First-principles data

r2SCAN+U+rVV10 gives C6H12N2NiO6 in P21 a nickel site moment of 1.66 μ_B.
DFT (r2SCAN) gives CaSc5Al3 in P63/mcm an aluminum site moment of -0.03 μ_B.
DFT (r2SCAN) gives Mn2Se4Y in No. 63 an yttrium site moment of 0.06 μ_B and a manganese site moment of 4.17 μ_B.
DFT (r2SCAN) predicts that CoFe12Ge3 in No. 221 has a cobalt site moment of 2.07 μ_B and a germanium site moment of -0.06 μ_B.
r2SCAN+U gives CoTi3V2(PO4)6 in P1 a cobalt site moment of 2.61 μ_B.
DFT (r2SCAN) gives Cs4OTl2 in No. 166 a thallium site moment of 0.09 μ_B.
DFT (r2SCAN) predicts that Fe8N in I4/mmm has a nitrogen site moment of -0.03 μ_B.
r2SCAN+rVV10 gives Na3Np2PuSe6 in No. 12 a neptunium site moment of 3.70 μ_B and a plutonium site moment of 4.89 μ_B.
r2SCAN+U predicts that Cl6K3Np in No. 14 has a neptunium site moment of 3.70 μ_B.
r2SCAN+rVV10 predicts that Na3ReBr8 in C222 has a rhenium site moment of 1.74 μ_B.
r2SCAN+U gives CaCoF6Fe in No. 102 a cobalt site moment of -2.64 μ_B and an iron site moment of 3.48 μ_B.
DFT (r2SCAN) predicts that F6HgPa in No. 225 has a mercury site moment of 0.34 μ_B and a protactinium site moment of 0.05 μ_B.
DFT (r2SCAN) gives Ba4NZn in No. 88 a nitrogen site moment of 0.03 μ_B.
r2SCAN+rVV10 predicts that Fr2NaCmI6 in Fm-3m has a local magnetic moment on Cm of 6.80 μ_B.
DFT (r2SCAN) predicts that MgCoNi2C in P4/mmm has a cobalt site moment of 1.42 μ_B and a nickel site moment of -0.10 μ_B.
DFT (r2SCAN) predicts that HfInMgRh in No. 99 has a hafnium site moment of 0.09 μ_B.
r2SCAN+U predicts that Cu2F6Ni in No. 12 has a copper site moment of 0.80 μ_B and a nickel site moment of -1.74 μ_B.
DFT (r2SCAN) predicts that CoGa2Hf3Zr3 in No. 189 has a hafnium site moment of 0.04 μ_B, a zirconium site moment of 0.06 μ_B and a cobalt site moment of 0.12 μ_B.
DFT (r2SCAN) predicts that Fe9Hf2Zr in No. 166 has a hafnium site moment of -0.58 μ_B and a zirconium site moment of -0.61 μ_B.
r2SCAN+U predicts that Br6CaCeNa in No. 163 has a cerium site moment of 1.01 μ_B.
DFT (r2SCAN) gives Ba8La in I4/mmm a lanthanum site moment of 0.63 μ_B.
r2SCAN+U+rVV10 gives H10NiO16P4 in No. 2 a nickel site moment of 1.75 μ_B.
DFT (r2SCAN) gives Au14CrMg in No. 123 a chromium site moment of 3.84 μ_B.
DFT (r2SCAN) predicts that Ag3AmF7 in No. 8 has an americium site moment of 4.65 μ_B.
r2SCAN+rVV10 predicts that C8H6CuN8 in No. 15 has a copper site moment of 0.69 μ_B.
DFT (r2SCAN) predicts that Fe9ScW2 in No. 166 has a scandium site moment of -0.41 μ_B and a tungsten site moment of -0.25 μ_B.
r2SCAN+U gives Li2Fe3PtO8 in R-3m an iron site moment of 3.90 μ_B and a platinum site moment of -0.08 μ_B.
r2SCAN+U gives Cs3F7W in No. 127 a tungsten site moment of 0.92 μ_B.
DFT (r2SCAN) predicts that B2FeMn2 in No. 65 has a manganese site moment of 2.20 μ_B, an iron site moment of 2.57 μ_B and a boron site moment of -0.11 μ_B.
r2SCAN+rVV10 gives Cl7Na3Pa in No. 8 a protactinium site moment of 0.92 μ_B.
r2SCAN+U predicts that CaF6RbTi in No. 74 has a titanium site moment of 0.70 μ_B.
DFT (r2SCAN) predicts that CoCuLa8Rh2 in No. 10 has a cobalt site moment of 0.04 μ_B.